At the MACE-MPA-0 (machine-learned potential) level, Ca3In2As4 (Pnnm) (+1.5% isotropic strain within the (010) plane) shows an E(ε) − E(0) of 2.966 meV atom⁻¹ and a mean in-plane stress σ∥ (positive = tensile) of 1.148 GPa.
At the PET-MAD-S 1.6 (machine-learned potential) level, SnSi11 (C222) (+0.75% biaxial strain in the (001) plane) shows an E(ε) − E(0) of 0.978 meV atom⁻¹ and a mean in-plane stress σ∥ (positive = tensile) of 1.276 GPa.
According to DFT (LDA), BaSrW2O8 (I-4) (+1.5% isotropic strain within the (001) plane) has an E(ε) − E(0) of 2.901 meV atom⁻¹ and a mean in-plane stress σ∥ (positive = tensile) of 2.023 GPa.
According to DFT-PBEsol, Cs2RbI3 (I4/mmm) (ε_[001] = -1.5%, uniaxial) has an E(ε) − E(0) of 1.054 meV atom⁻¹ and a uniaxial tensile stress (negative in compression) of -0.423 GPa.
At the DFT-PBE level, ScInAl2N4 (I-4) (+1% isotropic strain within the (001) plane) shows an E(ε) − E(0) of 1.281 meV atom⁻¹ and a mean in-plane stress σ∥ (positive = tensile) of 1.631 GPa.
According to DFT-r2SCAN, MgZnO2 (Pmc2_1) (ε_[100] = +3%, uniaxial) has an E(ε) − E(0) of 4.032 meV atom⁻¹ and a uniaxial tensile stress (negative in compression) of 3.623 GPa.
According to PET-OMAD-S+D3(BJ) (machine-learned potential), MoW3S6Se2 (Cm) (ε_[001] = -1.6%, uniaxial) has an E(ε) − E(0) of 3.184 meV atom⁻¹ and a uniaxial tensile stress (negative in compression) of -3.739 GPa.
According to non-SCC DFTB (tight binding), SiO2 (C2/c) (-2.25% isotropic strain within the (001) plane) has an E(ε) − E(0) of 3.135 meV atom⁻¹ and a mean in-plane stress σ∥ (positive = tensile) of -1.597 GPa.
At the GFN1-xTB (tight binding) level, WMoS2Se2 (P3m1) (-4.5% biaxial strain in the (0001) plane, other dimensions held) shows an E(ε) − E(0) of 48.94 meV atom⁻¹ and a mean in-plane stress σ∥ (positive = tensile) of -10.59 GPa.
At the PET-MAD-S 1.6 (machine-learned potential) level, Ba2PbSnO6 (P4/mmm) (-0.75% biaxial strain in the (001) plane) shows an E(ε) − E(0) of 1.657 meV atom⁻¹ and a mean in-plane stress σ∥ (positive = tensile) of -2.360 GPa.
According to MACE-MPA-0 (machine-learned potential), Fe5Ni (R-3m) (+0.8% isotropic strain within the (11-20) plane) has an E(ε) − E(0) of -0.038 meV atom⁻¹ and a mean in-plane stress σ∥ (positive = tensile) of -0.106 GPa.
At the MACE-MPA-0 (machine-learned potential) level, Pb3Zr2TiO9 (Pm) (+0.8% isotropic strain within the (010) plane) shows an E(ε) − E(0) of 0.885 meV atom⁻¹ and a mean in-plane stress σ∥ (positive = tensile) of 1.171 GPa.
At the PET-OMat-S (machine-learned potential) level, Sc5Al2N7 (R-3m) (+1.5% isotropic strain within the (0001) plane) shows an E(ε) − E(0) of 7.084 meV atom⁻¹ and a mean in-plane stress σ∥ (positive = tensile) of 6.959 GPa.
At the MACE-MPA-0 (machine-learned potential) level, Zr4CN3 (Cmmm) (+1.5% isotropic strain within the (001) plane) shows an E(ε) − E(0) of 8.438 meV atom⁻¹ and a mean in-plane stress σ∥ (positive = tensile) of 7.119 GPa.
At the PET-OMat-S (machine-learned potential) level, NbCoCu (Imma) (ε_[001] = -1.2%, uniaxial) shows an E(ε) − E(0) of 0.978 meV atom⁻¹ and a uniaxial tensile stress (negative in compression) of -1.907 GPa.
According to MACE-MPA-0 (machine-learned potential), Ti3Ta3Al2C4 (P-3m1) (+2.4% biaxial strain in the (0001) plane, other dimensions held) has an E(ε) − E(0) of 21.32 meV atom⁻¹ and a mean in-plane stress σ∥ (positive = tensile) of 10.32 GPa.
According to MACE-MPA-0 (machine-learned potential), LuScSi2O7 (C2) (+1.6% isotropic strain within the (010) plane) has an E(ε) − E(0) of 5.109 meV atom⁻¹ and a mean in-plane stress σ∥ (positive = tensile) of 4.153 GPa.
At the DFT (LDA) level, WMoSe4 (P2_1/m) (ε_[100] = +2.4%, uniaxial) shows an E(ε) − E(0) of 6.706 meV atom⁻¹ and a uniaxial tensile stress (negative in compression) of 4.169 GPa.
At the DFT-PBE level, Al3PAs2 (I-4m2) (ε_[001] = +2.4%, uniaxial) shows an E(ε) − E(0) of 3.132 meV atom⁻¹ and a uniaxial tensile stress (negative in compression) of 1.921 GPa.
At the PET-MAD-S 1.6 (machine-learned potential) level, MgCdZn2S4 (Pm) (-1.5% isotropic strain within the (001) plane) shows an E(ε) − E(0) of 3.280 meV atom⁻¹ and a mean in-plane stress σ∥ (positive = tensile) of -1.622 GPa.
At the Stillinger-Weber (force field) level, HgZnS2 (Cm) (+1.5% equibiaxial strain in (010), other strain components zero) shows an E(ε) − E(0) of 5.406 meV atom⁻¹ and a mean in-plane stress σ∥ (positive = tensile) of 2.510 GPa.
According to DFT (LDA), BiSbSe2Te (R3m) (+0.75% isotropic strain within the (0001) plane) has an E(ε) − E(0) of 0.834 meV atom⁻¹ and a mean in-plane stress σ∥ (positive = tensile) of 0.629 GPa.
According to PET-OMAD-S (machine-learned potential), a nanosheet of GeSb2Te4 (uniaxial strain of +1% in the sheet plane, transverse to the shortest primitive vector, no Poisson relaxation) has an E(ε) − E(0) of 0.394 meV atom⁻¹ and an in-plane uniaxial stress (+ tensile, − compressive) of 0.594 N/m.
According to MACE-MPA-0 (machine-learned potential), Co11Pd3 (P3m1) (-2.4% isotropic strain within the (0001) plane) has an E(ε) − E(0) of 19.86 meV atom⁻¹ and a mean in-plane stress σ∥ (positive = tensile) of -11.66 GPa.
At the SevenNet-l3i5 (machine-learned potential) level, kesterite Cu2HgSnSe4 (-2% isotropic strain within the (001) plane) shows an E(ε) − E(0) of 3.124 meV atom⁻¹ and a mean in-plane stress σ∥ (positive = tensile) of -0.991 GPa.
According to DFT-PBEsol, Y6ScAlN8 (C2/m) (-3% uniaxial strain along [001]) has an E(ε) − E(0) of 10.48 meV atom⁻¹ and a uniaxial tensile stress (negative in compression) of -8.469 GPa.
At the DFT-r2SCAN level, rock-salt CsF (Fm-3m) (+1% isotropic strain within the (001) plane) shows an E(ε) − E(0) of 0.576 meV atom⁻¹ and a mean in-plane stress σ∥ (positive = tensile) of 0.544 GPa.
At the PET-OMAD-S (machine-learned potential) level, Ba2SrSi6 (P-3m1) (+0.75% isotropic strain within the (10-10) plane) shows an E(ε) − E(0) of 0.639 meV atom⁻¹ and a mean in-plane stress σ∥ (positive = tensile) of 0.578 GPa.
According to MACE-MPA-0 (machine-learned potential), ZrPtSi (Pnma) ([001]–[010] shear strain: +1.8%) has an E(ε) − E(0) of 1.846 meV atom⁻¹ and a shearing stress (τ) of 1.978 GPa.
At the DFT (LDA) level, Ag2InGaTe4 (Fmm2) ([010] axis strained by +3.6%, remaining dimensions unchanged) shows an E(ε) − E(0) of 8.847 meV atom⁻¹ and a uniaxial tensile stress (negative in compression) of 2.561 GPa.
At the DFT-PBEsol level, TaNb3P4 (C2) (ε_[100] = -1%, uniaxial) shows an E(ε) − E(0) of 1.907 meV atom⁻¹ and a uniaxial tensile stress (negative in compression) of -3.904 GPa.
According to PET-OMat-S (machine-learned potential), Nb3V2N5 (Amm2) (-1% biaxial strain in the (100) plane) has an E(ε) − E(0) of 4.476 meV atom⁻¹ and a mean in-plane stress σ∥ (positive = tensile) of -7.291 GPa.